First-principles data

| Formula | System | Theory | Remark | Result |
|---|---|---|---|---|
| NiCl2* → NiCl* + Cl* on Si-terminated NiSi2(111) with 8.7 Cl nm⁻² preadsorbed | simulation cell of 1.15 nm² in the surface plane | optB88-vdW//rev-vdW-DF2 | the same calculation in rev-vdW-DF2 missed its lab check on clean surfaces' barriers; the surface itself rearranges; the saddle has no imaginary mode on a rigid slab | activation barrier relative to the adsorbed reactant 0.55 eV |
| a-InGaZnO4 terminated by OH at an areal density of 6.9 nm⁻² | band of the Ga-O stretch of O bonded to two Ga and two Zn (one mode per cell) at the reacting site before the step O-H* + O-ZnEt* → (O)2Zn* + C2H6 (earlier: ZnEt2 binds at O-H and loses Et as C2H6), lateral cell size 1.2 nm² | rev-vdW-DF2 | not checked against measurements; one small patch, and a learned potential made the glass; less sure, as it couples to atoms that were held | out-of-plane IR intensity per cell 14 km/mol |